Simulation summary

r2SCAN run on Na3OsO5 (P3121) finished: electron mass (in the ab plane) = 18 m_e
r2SCAN run on Sc2Rh5AgB2 (P4/mbm) finished: reflectance (450 nm) = 50 %, reflectance (550 nm) = 54 %, reflectance (633 nm) = 59 %, reflectance (650 nm) = 59 %